Calculated properties

r2SCAN+U gives RaSrCu2O4 [P4/mmm] a main component Vzz of the EFG tensor at Cu of -2.78 ×10²¹ V/m², a Cu-site field-gradient asymmetry parameter of 0.00, a magnitude of the Cu quadrupole coupling constant of 14.8 MHz, a highest zero-field quadrupole resonance frequency of the Cu nuclei of 7.38 MHz, a main component Vzz of the EFG tensor at O of 13.5 ×10²¹ V/m² and an O-site field-gradient asymmetry parameter of 0.51.
r2SCAN+rVV10 predicts that NaInGeS4 [Cmcm] has a main component Vzz of the EFG tensor at Na of -0.63 ×10²¹ V/m², a Na-site field-gradient asymmetry parameter of 0.63, a magnitude of the Na quadrupole coupling constant of 1.57 MHz, a highest zero-field quadrupole resonance frequency of the Na nuclei of 0.838 MHz, a main component Vzz of the EFG tensor at In of 6.65 ×10²¹ V/m² and an In-site field-gradient asymmetry parameter of 0.08.